Compound & Symmetry & Case & Method & Result \\
\hline
orthorhombic PdSi(1 0 0) slab & - & film thickness 11.1 Å & PBEsol & average nearest-neighbor distance ⟨d$_{NN}$⟩ 2.411 angstrom; slab thickness between the outermost nuclei 10.05 angstrom; minimum interatomic distance 2.365 angstrom \\
O$_6$TiZr$_5$ & P$\bar{6}$ & - & WC & calculated energy band gap 0.00 eV \\